Calculated properties

vdW-DF3-opt2 gives a (010)-oriented CdHgS₂ surface [No. 26] (d_slab = 21.5 Å) an ionisation energy of 5.95 eV.
HSE06 predicts that a (110)-oriented TiVO₄ surface [No. 20] (d_slab = 4.6 Å) has an ionisation energy of 7.34 eV.
r²SCAN predicts that a (001)-oriented CaMgGe surface [No. 62] (d_slab = 12.4 Å) has an ionisation energy of 2.58 eV.
BLYP+D3 gives a sheet of SbS2 an ionisation energy of 4.38 eV.
WC predicts that a (100)-oriented Ag₂InGaTe₄ surface [No. 121] (d_slab = 9.4 Å) has an ionisation energy of 4.58 eV.
LDA predicts that a (010)-oriented K₂BC₃N₃ surface [No. 43] (d_slab = 13.3 Å) has an ionisation energy of 3.98 eV.
GGA-PBEsol gives a (100)-oriented CuCd₂InS₄ surface [No. 121] (d_slab = 5.6 Å) an ionisation energy of 4.99 eV.
GGA-PBEsol predicts that a (100)-oriented MgCdSSe surface [No. 31] (d_slab = 10.4 Å) has an ionisation energy of 6.07 eV.
HSE06 gives a (100)-oriented Hg₃ZnTe₄ surface [No. 121] (d_slab = 12.8 Å) an ionisation energy of 5.58 eV.
r²SCAN gives a (010)-oriented KNaTl₂O₂ surface [No. 8] (d_slab = 5.3 Å) an ionisation energy of 3.46 eV.
BEEF-vdW gives a (100)-oriented MgAg₂TiS₄ surface [No. 82] (d_slab = 14.1 Å) an ionisation energy of 6.22 eV.
HISS gives a sheet of Nb2Mo2S3Se5 [Cm] (1 layer) (remark: doubtful) an ionisation energy of 6.34 eV.